Computed values

LaNiSi2 (Cmcm), (010) surface, ending in Ni over 2 Si and, on the other side, ending in La over Si by DFT (r2SCAN) -> mean specific surface energy 1.76 J m⁻², directionally averaged mean tensile surface stress f 1.8 N/m
V₅Ge₃ (P6₃/mcm), (0001)-oriented surface, terminated by 2 V over V₃Ge₃ and, on the other side, terminated by V₃Ge₃ over 2 V by DFT (r2SCAN) -> mean specific surface energy 1.73 J m⁻², directionally averaged mean tensile surface stress f 2.1 N/m
RhMgCa₄ (C2/c), (001)-oriented surface, terminated by Mg (out of MgRh) over Ca and, on the other side, terminated by Rh (out of MgRh) over Ca by DFT (r2SCAN) -> mean specific surface energy 0.70 J m⁻², directionally averaged mean tensile surface stress f 0.3 N/m
GaMnNi₂ (I4/mmm), (001)-oriented surface, terminated by 2 Ni over MnGa and, on the other side, terminated by MnGa over 2 Ni by DFT (r2SCAN) -> mean specific surface energy 2.13 J m⁻², directionally averaged mean tensile surface stress f 2.3 N/m
FeGe (C2/m), (100) surface, ending in Ge over 2 Fe and, on the other side, ending in Ge over Fe by DFT (r2SCAN) -> mean specific surface energy 1.22 J m⁻², directionally averaged mean tensile surface stress f 0.5 N/m
Ag₆SiO₈S (I4₁/amd), (101)-oriented surface, terminated by O over 2 Ag, 2 O and SiO and, on the other side, terminated by O over Ag by DFT (r2SCAN) -> mean specific surface energy 0.57 J m⁻², directionally averaged mean tensile surface stress f 1.1 N/m
Cu₇YO₁₂ (Im-3), (110)-oriented surface, terminated by 2 O over O by DFT (r2SCAN) -> mean specific surface energy 1.18 J m⁻², directionally averaged mean tensile surface stress f 2.3 N/m
BaSb₂ (P2₁/m), (001)-oriented surface, terminated by a half-occupied layer of Ba over Sb by r2SCAN+rVV10 -> mean specific surface energy 0.72 J m⁻², directionally averaged mean tensile surface stress f 0.0 N/m
Zr (P63/mmc), (0001) surface, ending in Zr over Zr by DFT (r2SCAN) -> mean specific surface energy 1.63 J m⁻², directionally averaged mean tensile surface stress f 1.3 N/m [measured: Zr (α (hcp), P63/mmc): mean surface energy 1.9 J/m²]
Ba₃SiO (Imma), (011)-oriented surface, terminated by a half-occupied layer of Ba over Si and, on the other side, terminated by a half-occupied layer of Ba over O by r2SCAN+rVV10 -> mean specific surface energy 0.83 J m⁻², directionally averaged mean tensile surface stress f 0.6 N/m
CmPt2 (Fd-3m), (111) surface, ending in half a plane of Cm over Pt and, on the other side, ending in half a plane of Cm over 3 Pt by DFT (r2SCAN) -> mean specific surface energy 1.57 J m⁻², directionally averaged mean tensile surface stress f 0.4 N/m
SnCdCu₂Se₃S (Cm), (110)-oriented surface, terminated by a half-occupied layer of Cd over Se by DFT (r2SCAN) -> mean specific surface energy 0.50 J m⁻², directionally averaged mean tensile surface stress f -0.1 N/m
Fe₄CaSr₃O₁₂ (Amm2), (011)-oriented surface, terminated by a half-occupied layer of O over Sr₂Fe₂O and, on the other side, terminated by a half-occupied layer of O over SrCaFe₂O₂, 4 O and O by DFT (r2SCAN) -> mean specific surface energy 1.08 J m⁻², directionally averaged mean tensile surface stress f 0.8 N/m
tetragonal MoFeSr₂O₆ (I4/m), (001)-oriented surface, terminated by Sr₂O₂ over FeMoO₄ and, on the other side, terminated by FeMoO₄ over Sr₂O₂ by DFT (r2SCAN) -> mean specific surface energy 1.22 J m⁻², directionally averaged mean tensile surface stress f 1.8 N/m
Ag4TeS5 (I4/m), (101) surface, ending in S over Ag, S and Ag and, on the other side, ending in Ag over S, Ag, S and Te by DFT (r2SCAN) -> mean specific surface energy 0.37 J m⁻², directionally averaged mean tensile surface stress f 0.1 N/m
Y₄La₃S₈ (C2/m), (110)-oriented surface, terminated by a half-occupied layer of La₂Y over 4 S by DFT (r2SCAN) -> mean specific surface energy 1.07 J m⁻², directionally averaged mean tensile surface stress f 0.3 N/m
CoMn₃ (I4/mmm), (001)-oriented surface, terminated by 2 Mn over Co and, on the other side, terminated by Co over Mn by DFT (r2SCAN) -> mean specific surface energy 1.94 J m⁻², directionally averaged mean tensile surface stress f 1.4 N/m
CuNi₃Co₂ (P4/mmm), (100)-oriented surface, terminated by Co₂Cu over 3 Ni and, on the other side, terminated by 3 Ni over Co₂Cu by DFT (r2SCAN) -> mean specific surface energy 2.44 J m⁻², directionally averaged mean tensile surface stress f 1.5 N/m
hexagonal Laves phase Ir₂Mg, (0001)-oriented surface, terminated by Ir over Mg and, on the other side, terminated by Mg over 3 Ir by DFT (r2SCAN) -> mean specific surface energy 2.21 J m⁻², directionally averaged mean tensile surface stress f 1.7 N/m
A15 GaMo₃, (100)-oriented surface, terminated by Mo₂Ga over Mo and, on the other side, terminated by Mo over Mo₂Ga by DFT (r2SCAN) -> mean specific surface energy 2.84 J m⁻², directionally averaged mean tensile surface stress f 2.7 N/m
Rh₈Sr₃B₆ (Fmmm), (001)-oriented surface, terminated by SrB₂ over 3 Rh and, on the other side, terminated by 3 Rh over 2 B by DFT (r2SCAN) -> mean specific surface energy 1.99 J m⁻², directionally averaged mean tensile surface stress f 0.1 N/m
Ni₂MgO₄ (I4₁/a), (110)-oriented surface, terminated by Mg over O and, on the other side, terminated by O over Ni₂O₂ by DFT (r2SCAN) -> mean specific surface energy 1.18 J m⁻², directionally averaged mean tensile surface stress f 1.6 N/m
Mg17GaAl11 (Cm), (110) surface, ending in half a plane of Mg over 2 Mg and 2 Al and, on the other side, ending in half a plane of Mg over GaAl by DFT (r2SCAN) -> mean specific surface energy 0.79 J m⁻², directionally averaged mean tensile surface stress f 1.2 N/m
Pd₃CaO₄ (Pm-3n), (111)-oriented surface, terminated by Pd₃O₄ over Ca and, on the other side, terminated by Ca over Pd₃O₄ by DFT (r2SCAN) -> mean specific surface energy 1.59 J m⁻², directionally averaged mean tensile surface stress f 1.1 N/m
Ti4InGaN2 (P-6m2), (0001) surface, ending in Ti over N, Ti and Ga and, on the other side, ending in In over Ti by DFT (r2SCAN) -> mean specific surface energy 1.93 J m⁻², directionally averaged mean tensile surface stress f 2.4 N/m
FeSi (Pm-3m), (111)-oriented surface, terminated by Si over Fe and, on the other side, terminated by Fe over Si by DFT (r2SCAN) -> mean specific surface energy 2.51 J m⁻², directionally averaged mean tensile surface stress f 3.5 N/m
Zn₂Sc (P6₃/mmc), (10-11)-oriented surface, terminated by a half-occupied layer of ScZn over Zn and, on the other side, terminated by a half-occupied layer of ScZn over Sc by DFT (r2SCAN) -> mean specific surface energy 1.51 J m⁻², directionally averaged mean tensile surface stress f 1.1 N/m
V5W3 (Cmmm), (100) surface, ending in 4 V over VW3 and, on the other side, ending in VW3 over 4 V by DFT (r2SCAN) -> mean specific surface energy 3.03 J m⁻², directionally averaged mean tensile surface stress f 3.5 N/m
C₁₂H₁₂Br₂N₂Zn (P-1), (01-1)-oriented surface, terminated by Br over H, H (out of 3 H), a half-occupied layer of C, C, ZnH (out of ZnCH₂), N, H, CBr, CH₂ (out of CH₃) and 2 C and, on the other side, terminated by H (out of CH₃) over CH (out of ZnCH₂), a half-occupied layer of C, N, 2 H (out of 3 H) and CH by r2SCAN+rVV10 -> mean specific surface energy 0.24 J m⁻², occupied surface-state energy relative to the VBM 0.39 eV, bulk CBM minus lowest unoccupied surface-state energy 0.39 eV, directionally averaged mean tensile surface stress f 0.1 N/m
FeNi₄S₄ (I-42m), (001)-oriented surface, terminated by 1.5 Ni (out of 2 Ni) over 2 S and, on the other side, terminated by 0.5 Ni (out of 2 Ni) over 2 S by DFT (r2SCAN) -> mean specific surface energy 0.90 J m⁻², directionally averaged mean tensile surface stress f 0.0 N/m
Ca3Si8P14 (P21/c), (010) surface, ending in Ca over P and, on the other side, ending in 3 P over 3 Si by DFT (r2SCAN) -> mean specific surface energy 1.04 J m⁻², directionally averaged mean tensile surface stress f 0.8 N/m
A15 V₃As, (100)-oriented surface, terminated by V₂As over V and, on the other side, terminated by V over V₂As by DFT (r2SCAN) -> mean specific surface energy 2.55 J m⁻², directionally averaged mean tensile surface stress f 2.5 N/m